DFT results

C2H4 on the Si-terminated C49-TiSi2(021) surface (a < c < b) was studied in detailed balance with unit sticking on RPBE//rev-vdW-DF2 (remark: the same calculation in rev-vdW-DF2 missed its lab check on binding energies), where its log10 of the desorption rate constant in s⁻¹ (200 °C) equals 11.9, its log10 of the desorption rate constant in s⁻¹ (300 °C) equals 12.7 and its log10 of the desorption rate constant in s⁻¹ (400 °C) equals 13.3. Within ωB97M-V/C-PCM//B3LYP-D4, F⁻-induced Ge–H bond scission in the SiGe model cluster GeH2(SiH3)–H in water (3 further explicit waters, etchant at 1 mol/L, direct path with no adduct) (remark: this method missed its lab check; the change with temperature is unreliable; ωB97M-V's barriers for Ge and SiGe are far above those from measured etch rates) is found to have a log10 of the Eyring rate per bond in s⁻¹ (80 °C, 1 mol/L of etchant) of -15.1. the aqueous cleavage of the Al-O bond of [AlF2(H2O)3-OH2]⁺ by water (3 further explicit waters, in pure water, water exchange) was studied in ωB97M-V/SMD//B3LYP-D4 (remark: this method missed its lab check; ωB97M-V's barriers on metals are below measured ones), where its Gibbs energy barrier at 25 °C (largest rise from the reactants or any minimum reached first) equals 32.0 kJ/mol and its log10 of the Eyring rate per bond in s⁻¹ (25 °C, in pure water) equals 7.2. Within PBEsol, the Σ9 (111)/(-1-15)[1-10] asymmetric tilt grain boundary in diamond-cubic C (remark: not checked against measurements; the boundary was relaxed in a higher electronic state) is found to have a work of separation of 7.57 J/m².